{"compound": "tetragonal NaLuF₄", "space_group": "P4/nbm", "method": "r2SCAN", "volume [Å³/atom]": 12.7}
{"compound": "hexagonal LiNbIr₆", "space_group": "P-6m2", "method": "r2SCAN", "formation energy [eV/atom]": -0.31}
{"compound": "triclinic Tl₃ReO₆", "space_group": "P-1", "method": "r2SCAN", "formation energy [eV/atom]": -1.22}
{"compound": "rhombohedral Ti₅ReOs₄", "space_group": "R-3m", "method": "PBEsol", "resistivity at 300 K [μΩ cm]": 4.9}
{"compound": "SiO2", "space_group": "C2", "system": "(110) surface", "method": "r2SCAN", "remark": "may be polar", "surface energy [J/m2]": 2.03, "lab value": "SiO2 (phase not stated): mean surface energy 0.307 J/m² (silica)"}
{"compound": "orthorhombic K₂HfO₃", "space_group": "Cmcm", "system": "(110)-oriented surface", "method": "r2SCAN", "ionization potential [eV]": 3.63}
{"compound": "orthorhombic Cs₂YAuBi₂", "space_group": "Ibam", "method": "r2SCAN", "magnetic moment [μB/atom]": 0.00}
{"compound": "cubic Y₃InB", "space_group": "Pm-3m", "system": "no spin", "method": "r2SCAN", "density [g/cm³]": 5.06, "cohesive energy [eV/atom]": 4.59, "states at Fermi level [per eV per atom]": 0.964}
{"compound": "triclinic Cs₃MnO₃", "space_group": "P-1", "method": "r2SCAN+U", "volume [Å³/atom]": 23.7}
{"compound": "tetragonal Ta₂Si", "space_group": "I4/mcm", "system": "spin-orbit: if heavy", "method": "the bands' velocities (r2SCAN, with PBEsol's spin-orbit correction)", "plasma energy in r2SCAN, with any correction for spin-orbit coupling [eV]": 2.93}
{"compound": "alpha-Li₃CrF₆", "method": "HSE06", "magnetic moment [μB/atom]": 0.00}
{"compound": "monoclinic KCdBSe₃", "space_group": "Cc", "system": "(11-2)-oriented surface", "method": "r2SCAN+rVV10", "surface energy [J/m2]": 0.35}